DFT results

DD-PBE0 on HSE06 geometries run on alpha-quartz SiO2, Pt_Si center, charge state +1, total spin 1/2, approximate point group C2 (remark: the ground state is unsure) finished: integrated spin density summed over all O sites = 0.60 electrons, integrated spin density summed over all Pt sites = 0.40 electrons, integrated spin density summed over all Si sites = 0.00 electrons